First-principles data

| Formula | Space group | System | Functional | Result | experiment |
|---|---|---|---|---|---|
| La<sub>2</sub>IBr<sub>2</sub> | C2/m | - | r2SCAN+rVV10 | mass density 5.25 g/cm^3; decomposition energy ΔE<sub>d</sub> (compound minus competing phases) 65 meV atom⁻¹; cohesive energy 4.27 eV atom⁻¹ | - |
| silver bismuth ditelluride (AgBiTe<sub>2</sub>) | P6<sub>3</sub>mc | - | HSE | calculated min. direct gap 1.02 eV | AgBiTe2 (rocksalt (B1), Fm-3m): band gap = 0.3 eV |
| 1144-type RbSrFe<sub>4</sub>As<sub>4</sub> | - | - | r²SCAN | formation energy from the elements -0.50 eV atom⁻¹ | - |
| CsAu | P63/mmc | - | r²SCAN | mass density 5.73 g/cm^3; cohesive energy 2.34 eV atom⁻¹ | CsAu (CsCl type, Pm-3m): density = 7.065 g/cm³ |
| H<sub>4</sub>S<sub>3</sub>Br<sub>2</sub> | C2 | - | rev-vdW-DF2 | formation energy from the elements -0.07 eV atom⁻¹ | - |
| SrHgTe2 | R-3m | - | r2SCAN+rVV10 | calculated E<sub>gap</sub> 0.35 eV | - |
| TiTaGaC | P6<sub>3</sub>mc | - | GGA-PBE | atomic volume 14.0 A^3/atom | - |
| CaSiO<sub>2</sub>(OH)<sub>2</sub> | Fdd2 | - | r2SCAN+rVV10 | mass density 2.90 g/cm^3; decomposition energy ΔE<sub>d</sub> (compound minus competing phases) 7 meV atom⁻¹; cohesive energy 5.36 eV atom⁻¹ | CaSiO2(OH)2 (suolunite, Fdd2): density = 2.683 g/cm³ |
| C<sub>4</sub>H<sub>2</sub>O<sub>4</sub> | P2<sub>1</sub>/m | - | r2SCAN+rVV10 | mass density 2.03 g/cm^3; decomposition energy ΔE<sub>d</sub> (compound minus competing phases) 303 meV atom⁻¹; cohesive energy 5.33 eV atom⁻¹ | - |
| MnCo | Pm-3m | - | r²SCAN | mass density 8.25 g/cm^3; cohesive energy 4.10 eV atom⁻¹; D(E<sub>F</sub>) 0.74 per eV per atom | - |
| CaNiSi | Pnma | spin-restricted | r²SCAN | atomic volume 16.9 A^3/atom | - |
| LuAuAl | P-62m | - | r²SCAN | magnetic moment per atom 0.00 μ_B/atom | - |
| Sr<sub>2</sub>La<sub>4</sub>Ni<sub>3</sub>O<sub>11</sub> | Immm | - | r2SCAN+U | formation energy from the elements -2.83 eV atom⁻¹ | - |
| NaB<sub>2</sub>F<sub>7</sub> | C2 | - | r²SCAN | mass density 2.22 g/cm^3; decomposition energy ΔE<sub>d</sub> (compound minus competing phases) -1 meV atom⁻¹; cohesive energy 5.07 eV atom⁻¹ | - |
| CsTl<sub>4</sub>Cl<sub>5</sub> | P4/mmm | - | r2SCAN+rVV10 | formation energy from the elements -1.43 eV atom⁻¹ | - |
| half-Heusler LiCaP | - | - | r²SCAN | mass density 1.90 g/cm^3; decomposition energy ΔE<sub>d</sub> (compound minus competing phases) 90 meV atom⁻¹; cohesive energy 3.46 eV atom⁻¹ | - |